* t-phase ZrO₂ (space group P42/nmc), polar-phase (101) in-plane lattice, ε_∥ = -1%, this phase in its lowest-energy epitaxial orientation: r2SCAN+rVV10 unit-cell volume per cation site 33.25 Å3, average in-plane stress (positive = tensile, negative = compressive) -3.7 GPa
* antipolar orthorhombic (Pbca) ZrO2 with Ba on 3.12% of the cation sites and compensating vacancies on 1.56% of the O sites, clamped to the polar phase's (111) plane at +2% biaxial strain, in its own lowest orientation, one quasi-random Zr31BaO63 cell: r2SCAN+rVV10 unit-cell volume per cation site 34.98 Å3, average in-plane stress (positive = tensile, negative = compressive) 7.2 GPa
* polar orthorhombic (Pca21) ZrO2 with Sr on 3.12% of the cation sites and compensating vacancies on 1.56% of the O sites, (001) film at +3% biaxial strain, one quasi-random Zr31SrO63 cell, uniform polarization reversal with oxygen crossing the cation planes, through Pbcm: r2SCAN+rVV10 V‡ per cation site 34.36 Å3, theoretical E_gap (at the transition state) 3.23 eV
* polar orthorhombic (Pca21) ZrO₂ with La on 12.5% of the cation sites and F on 6.25% of the anion sites, zero stress, single Zr₂₈La₄O₆₀F₄ SQS, homogeneous polarization switching via Pbcm, O ions crossing the cation planes: r2SCAN+rVV10 V‡ per cation site 34.99 Å3, theoretical E_gap (at the transition state) 4.16 eV
* layered hexagonal AlN doped with 8.33 cat% Er, held flat, zero stress, one Al₄₄Er₄N₄₈ special quasirandom structure (SQS): r2SCAN+rVV10 unit-cell volume per cation site 20.52 Å3, lattice constant ratio (c/a) 1.265
* tetragonal (P42/nmc) ZrO2 with Ba on 6.25% of the cation sites and compensating vacancies on 3.12% of the O sites, clamped to the polar phase's (111) plane at -2% biaxial strain, in its own lowest orientation, one quasi-random Zr30Ba2O62 cell: r2SCAN+rVV10 (remark: the tetragonal cell is distorted, and is tetragonal only on average) unit-cell volume per cation site 34.07 Å3, average in-plane stress (positive = tensile, negative = compressive) -4.4 GPa
* wurtzite AlN co-doped with Zn (25% of cation sites) and W (8.33% of cation sites), stress-free, single Al₃₂Zn₁₂W₄N₄₈ special quasirandom structure, lowest-barrier path found without constraints for polarization reversal in 48 formula units: r2SCAN+rVV10 V‡ per cation site 22.61 Å3, saddle-point c/a ratio 1.621, theoretical E_gap (at the transition state) 0.38 eV
* wurtzite GaN with Zn on 16.7% of the cation sites and Si on 16.7% of the cation sites, stress-free, one quasi-random Ga32Zn8Si8N48 cell: r2SCAN+rVV10 unit-cell volume per cation site 22.01 Å3, lattice constant ratio (c/a) 1.629, average internal structural parameter u 0.3763